First-principles data

compound & theory & remark & rate per path of the adatom exchange mechanism with a surface-layer atom at 25 °C [s⁻¹] & rate per path of the adatom exchange mechanism with a surface-layer atom at 100 °C [s⁻¹] & rate per path of the adatom exchange mechanism with a surface-layer atom at 250 °C [s⁻¹] & rate per path of the adatom exchange mechanism with a surface-layer atom at 400 °C [s⁻¹] \\
\hline
single Nb atom adsorbed on Cu(100) & transition-state theory on PBEsol with r2SCAN+rVV10's prefactor & the same calculation in r2SCAN+rVV10 missed its lab check on barriers; the prefactor is assumed, and may be tenfold off & 180 & 21000 & 4.5e+06 & 8.9e+07 \\
single V atom adsorbed on Au(100) & transition-state theory on r2SCAN+rVV10 & this method missed its lab check on barriers; the prefactor is assumed, and may be tenfold off & 8.2e+08 & 4.8e+09 & 3.6e+10 & 1.1e+11 \\